Computed values

1. Yb2CoS2O14Te2 (space group P-1): r2SCAN+U electrons per atom (filled shells, Yb 5d) 1.2, band centre from the valence band top (filled shells, Yb 5d) -4.34 eV, electrons per atom (filled shells, Yb 4f) 13, band centre from the valence band top (filled shells, Yb 4f) -1.95 eV, electrons per atom (filled shells, Co 3d) 7.2, band centre from the valence band top (filled shells, Co 3d) -2.30 eV
2. Pt4NiLa2As3 (space group P-4m2): DFT (r2SCAN) electrons per atom (filled shells, La 5d) 2.2, band centre from the Fermi level (filled shells, La 5d) -2.95 eV, electrons per atom (filled shells, La 4f) 0.2, band centre from the Fermi level (filled shells, La 4f) -2.12 eV, electrons per atom (filled shells, Ni 3d) 8.8, band centre from the Fermi level (filled shells, Ni 3d) -1.49 eV
3. C20H22B2N2O14 (space group P-1): r2SCAN+rVV10 electrons per atom (filled shells, C 2p) 2.6, band centre from the valence band top (filled shells, C 2p) -4.65 eV, electrons per atom (filled shells, H 1s) 0.5, band centre from the valence band top (filled shells, H 1s) -6.09 eV, electrons per atom (filled shells, B 2p) 1.3, band centre from the valence band top (filled shells, B 2p) -4.15 eV
4. LiSbP4O12 (space group C2/c): DFT (r2SCAN) electrons per atom (filled shells, Sb 5s) 1.8, band centre from the valence band top (filled shells, Sb 5s) -5.30 eV, electrons per atom (filled shells, Sb 5p) 1.2, band centre from the valence band top (filled shells, Sb 5p) -5.15 eV, electrons per atom (filled shells, P 3p) 1.1, band centre from the valence band top (filled shells, P 3p) -6.31 eV
5. BiSn2In6 (space group C2/c): DFT (r2SCAN) electrons per atom (filled shells, In 5s) 1.3, band centre from the Fermi level (filled shells, In 5s) -4.81 eV, electrons per atom (filled shells, In 5p) 1.7, band centre from the Fermi level (filled shells, In 5p) -3.44 eV, electrons per atom (filled shells, Sn 5s) 1.5, band centre from the Fermi level (filled shells, Sn 5s) -6.69 eV
6. KV3O12Se2 (space group P6_3): DFT (r2SCAN) electrons per atom (filled shells, O 2p) 4.8, band centre from the valence band top (filled shells, O 2p) -2.47 eV
7. Al2Au5 (space group C2/c): DFT (r2SCAN) electrons per atom (filled shells, Au 5d) 9.7, band centre from the Fermi level (filled shells, Au 5d) -5.03 eV, electrons per atom (filled shells, Al 3p) 2.5, band centre from the Fermi level (filled shells, Al 3p) -4.36 eV
8. YAu2Sn (space group P63/mmc): DFT (r2SCAN) electrons per atom (filled shells, Y 4d) 2.1, band centre from the Fermi level (filled shells, Y 4d) -2.79 eV, electrons per atom (filled shells, Au 5d) 9.6, band centre from the Fermi level (filled shells, Au 5d) -4.97 eV, electrons per atom (filled shells, Sn 5s) 1.5, band centre from the Fermi level (filled shells, Sn 5s) -7.62 eV
9. Zr3Au2Zn4 (space group C2/m): DFT (r2SCAN) electrons per atom (filled shells, Zr 4d) 3.5, band centre from the Fermi level (filled shells, Zr 4d) -2.11 eV, electrons per atom (filled shells, Au 5d) 9.6, band centre from the Fermi level (filled shells, Au 5d) -5.30 eV, electrons per atom (filled shells, Zn 3d) 9.9, band centre from the Fermi level (filled shells, Zn 3d) -7.49 eV
10. Ag2FrBr3 (space group Cmcm): r2SCAN+rVV10 electrons per atom (filled shells, Ag 4d) 9.9, band centre from the valence band top (filled shells, Ag 4d) -2.39 eV, electrons per atom (filled shells, Br 4p) 5.6, band centre from the valence band top (filled shells, Br 4p) -2.02 eV
11. IrLaGe (space group I4_1md): DFT (r2SCAN) electrons per atom (filled shells, La 5d) 2.0, band centre from the Fermi level (filled shells, La 5d) -2.62 eV, electrons per atom (filled shells, La 4f) 0.2, band centre from the Fermi level (filled shells, La 4f) -1.80 eV, electrons per atom (filled shells, Ir 5d) 8.1, band centre from the Fermi level (filled shells, Ir 5d) -2.62 eV
12. HoPd2Ge2 (space group I4/mmm): DFT (r2SCAN) electrons per atom (filled shells, Ge 4p) 2.9, band centre from the Fermi level (filled shells, Ge 4p) -3.62 eV
13. YRhGe (space group P-62m): DFT (r2SCAN) electrons per atom (filled shells, Y 4d) 2.1, band centre from the Fermi level (filled shells, Y 4d) -2.47 eV, electrons per atom (filled shells, Rh 4d) 8.3, band centre from the Fermi level (filled shells, Rh 4d) -2.44 eV, electrons per atom (filled shells, Ge 4s) 1.3, band centre from the Fermi level (filled shells, Ge 4s) -8.92 eV
14. MnCoLaSrO6 (space group Cm): r2SCAN+U electrons per atom (filled shells, Mn 3d) 4.8, band centre from the valence band top (filled shells, Mn 3d) -3.90 eV, electrons per atom (filled shells, O 2p) 5.0, band centre from the valence band top (filled shells, O 2p) -2.44 eV
15. Bi2PtPd4 (space group C2/m): DFT (r2SCAN) electrons per atom (filled shells, Pd 4d) 9.4, band centre from the Fermi level (filled shells, Pd 4d) -2.82 eV, electrons per atom (filled shells, Pt 5d) 9.1, band centre from the Fermi level (filled shells, Pt 5d) -2.94 eV, electrons per atom (filled shells, Bi 6s) 1.8, band centre from the Fermi level (filled shells, Bi 6s) -11.35 eV
16. Mn3Ca8N8 (space group C2/m): DFT (r2SCAN) electrons per atom (filled shells, Mn 3d) 5.4, band centre from the Fermi level (filled shells, Mn 3d) -3.02 eV, electrons per atom (filled shells, N 2p) 4.6, band centre from the Fermi level (filled shells, N 2p) -3.13 eV
17. PuBiYO2 (space group I4mm): DFT (r2SCAN) electrons per atom (filled shells, Pu 6d) 1.6, band centre from the Fermi level (filled shells, Pu 6d) -4.58 eV, electrons per atom (filled shells, Pu 5f) 5.2, band centre from the Fermi level (filled shells, Pu 5f) -1.18 eV, electrons per atom (filled shells, O 2p) 4.8, band centre from the Fermi level (filled shells, O 2p) -5.07 eV
18. Sr3Pd2Al9 (space group Immm): DFT (r2SCAN) electrons per atom (filled shells, Pd 4d) 9.4, band centre from the Fermi level (filled shells, Pd 4d) -3.65 eV, electrons per atom (filled shells, Al 3p) 2.4, band centre from the Fermi level (filled shells, Al 3p) -2.73 eV
19. Fr2SnAs2 (space group Ibam): r2SCAN+rVV10 electrons per atom (filled shells, Sn 5s) 1.3, band centre from the valence band top (filled shells, Sn 5s) -7.61 eV, electrons per atom (filled shells, Sn 5p) 2.3, electrons per atom (filled shells, As 4s) 1.7, band centre from the valence band top (filled shells, As 4s) -9.76 eV, electrons per atom (filled shells, As 4p) 4.1
20. Bi6AuPt (space group R-3): r2SCAN+rVV10 electrons per atom (filled shells, Pt 5d) 9.0, band centre from the Fermi level (filled shells, Pt 5d) -3.55 eV, electrons per atom (filled shells, Au 5d) 9.6, band centre from the Fermi level (filled shells, Au 5d) -4.95 eV, electrons per atom (filled shells, Bi 6s) 1.9, band centre from the Fermi level (filled shells, Bi 6s) -10.91 eV
21. Au6PdCr2 (space group C2/m): DFT (r2SCAN) electrons per atom (filled shells, Cr 3d) 5.0, band centre from the Fermi level (filled shells, Cr 3d) -1.52 eV, electrons per atom (filled shells, Pd 4d) 9.4, band centre from the Fermi level (filled shells, Pd 4d) -2.62 eV, electrons per atom (filled shells, Au 5d) 9.7, band centre from the Fermi level (filled shells, Au 5d) -4.54 eV
22. AsSBr (space group P2_1/c): r2SCAN+rVV10 electrons per atom (filled shells, As 4s) 1.8, band centre from the valence band top (filled shells, As 4s) -9.85 eV, electrons per atom (filled shells, As 4p) 2.6, electrons per atom (filled shells, S 3p) 4.3, band centre from the valence band top (filled shells, S 3p) -2.48 eV, electrons per atom (filled shells, Br 4p) 5.3
23. CrMgSi2O6 (space group C2/c): r2SCAN+U electrons per atom (filled shells, Cr 3d) 4.4, band centre from the valence band top (filled shells, Cr 3d) -2.14 eV, electrons per atom (filled shells, Si 3p) 0.9, band centre from the valence band top (filled shells, Si 3p) -7.93 eV, electrons per atom (filled shells, O 2p) 5.2, band centre from the valence band top (filled shells, O 2p) -6.20 eV
24. PdNbTe2 (space group P2_1/c): r2SCAN+rVV10 electrons per atom (filled shells, Te 5p) 4.2, band centre from the Fermi level (filled shells, Te 5p) -3.38 eV